DFT results

We ran DFT (r2SCAN) on CuNiDySi2 in I-4m2, No. 119 and found that its ρ is 7.52 g/cm3, its energy above the lowest-energy combination of other phases is 5 meV per atom and its electronic DOS g(EF) is 0.36 per eV per atom. When Pt2TiO6 in P321 is calculated with r²SCAN+U, the ρ is 9.35 g/cm3 and the energy above the lowest-energy combination of other phases is 56 meV per atom. We ran r²SCAN+rVV10 on chalcopyrite NaPN2 in I-42d and found that its ρ is 3.20 g/cm3, its energy above the lowest-energy combination of other phases is -227 meV per atom and its energy of cohesion is 4.42 eV atom⁻¹. When LaNiO4 in P-1, No. 2 is calculated with r²SCAN+U, the ρ is 5.62 g/cm3 and the energy above the lowest-energy combination of other phases is 169 meV per atom. When mercuric telluride in F-43m, No. 216 is calculated with r²SCAN+rVV10, the ρ is 7.84 g/cm3, the energy above the lowest-energy combination of other phases is -157 meV per atom, the energy of cohesion is 1.78 eV atom⁻¹ and the electronic DOS g(EF) is 0.00 per eV per atom. As measured, it has a density of 8.17 g/cm³ and a cohesive energy of 295 kJ/mol (heats of formation). We ran DFT (r2SCAN) on PdCaNa8 in Cmcm, No. 63 and found that its ρ is 1.58 g/cm3, its energy above the lowest-energy combination of other phases is 14 meV per atom, its energy of cohesion is 1.60 eV atom⁻¹ and its electronic DOS g(EF) is 0.41 per eV per atom. We ran DFT (r2SCAN) on Be7SiN6 in C222 and found that its ρ is 2.93 g/cm3, its energy above the lowest-energy combination of other phases is 120 meV per atom and its energy of cohesion is 5.44 eV atom⁻¹. We ran r²SCAN+rVV10 on SrIn2As2 in P63/mmc and found that its ρ is 5.52 g/cm3, its energy above the lowest-energy combination of other phases is -61 meV per atom and its energy of cohesion is 3.47 eV atom⁻¹. We ran DFT (r2SCAN) on Cu2CdSiO4 in I-42m and found that its ρ is 5.75 g/cm3, its energy above the lowest-energy combination of other phases is 177 meV per atom, its energy of cohesion is 4.60 eV atom⁻¹ and its electronic DOS g(EF) is 0.30 per eV per atom. When TiMo2ZnC2 in P63/mmc is calculated with DFT (r2SCAN), the ρ is 7.58 g/cm3, the energy above the lowest-energy combination of other phases is 26 meV per atom, the energy of cohesion is 5.86 eV atom⁻¹ and the electronic DOS g(EF) is 0.30 per eV per atom. We ran DFT (PBEsol) on CuBiTe2 in R3m, No. 160 and found that its ρ is 7.49 g/cm3 and its energy above the lowest-energy combination of other phases is 52 meV per atom. When Lu2CrTaO7 in P4122 is calculated with r²SCAN+U, the ρ is 8.94 g/cm3 and the energy above the lowest-energy combination of other phases is 37 meV per atom. We ran DFT (r2SCAN) on GaInMgTe2Se2 in C2, No. 5 and found that its ρ is 4.81 g/cm3, its energy above the lowest-energy combination of other phases is 46 meV per atom and its energy of cohesion is 3.12 eV atom⁻¹. We ran DFT (r2SCAN) on Rb2Mo3O9(SeO3) in R3m and found that its ρ is 4.39 g/cm3, its energy above the lowest-energy combination of other phases is 142 meV per atom and its energy of cohesion is 4.90 eV atom⁻¹. We ran DFT (PBEsol) on Ga24La6Sb29 in P-3m1, No. 164 and found that its ρ is 5.78 g/cm3, its energy above the lowest-energy combination of other phases is 39 meV per atom and its electronic DOS g(EF) is 0.12 per eV per atom. We ran DFT (r2SCAN) on NbTaCu6Te8 in F-43m, No. 216 and found that its ρ is 6.57 g/cm3, its energy above the lowest-energy combination of other phases is 0 meV per atom and its energy of cohesion is 3.84 eV atom⁻¹. We ran DFT (r2SCAN) on strontium gallate in Pmmn, No. 59 and found that its ρ is 5.45 g/cm3, its energy above the lowest-energy combination of other phases is 54 meV per atom and its energy of cohesion is 5.06 eV atom⁻¹. When Al12Be12Li5 in I-43m, No. 217 is calculated with DFT (r2SCAN), the ρ is 2.13 g/cm3, the energy above the lowest-energy combination of other phases is 116 meV per atom, the energy of cohesion is 3.28 eV atom⁻¹ and the electronic DOS g(EF) is 0.15 per eV per atom. When ZrGe3 in Cmcm, No. 63 is calculated with DFT (r2SCAN), the ρ is 6.99 g/cm3, the energy above the lowest-energy combination of other phases is 99 meV per atom, the energy of cohesion is 4.70 eV atom⁻¹ and the electronic DOS g(EF) is 0.24 per eV per atom. We ran r²SCAN+rVV10 on Al3LiN2O2F12 in R-3m, No. 166 and found that its ρ is 2.69 g/cm3, its energy above the lowest-energy combination of other phases is 8 meV per atom and its energy of cohesion is 4.76 eV atom⁻¹. We ran DFT (r2SCAN) on SrCaO4 in C2/m, No. 12 and found that its ρ is 4.09 g/cm3, its energy above the lowest-energy combination of other phases is 48 meV per atom and its energy of cohesion is 4.60 eV atom⁻¹. When SnPd2Mg in Fm-3m, No. 225 is calculated with DFT (r2SCAN), the ρ is 8.85 g/cm3, the energy above the lowest-energy combination of other phases is -21 meV per atom, the energy of cohesion is 3.95 eV atom⁻¹ and the electronic DOS g(EF) is 0.34 per eV per atom. When ZnSiSb2 in I-42d, No. 122 is calculated with DFT (r2SCAN), the ρ is 5.09 g/cm3, the energy above the lowest-energy combination of other phases is 45 meV per atom and the energy of cohesion is 2.84 eV atom⁻¹. We ran DFT (r2SCAN) on Ti6CsGe4Si2Te6 in Fmmm, No. 69 and found that its ρ is 5.08 g/cm3, its energy above the lowest-energy combination of other phases is 28 meV per atom, its energy of cohesion is 4.25 eV atom⁻¹ and its electronic DOS g(EF) is 0.32 per eV per atom.